DFT results

Mn3Fe2Cr(PO4)6 (space group P1); r2SCAN+U; distance to the next valence band of its spin 0.40 eV; distance to the valence top of the other spin 0.09 eV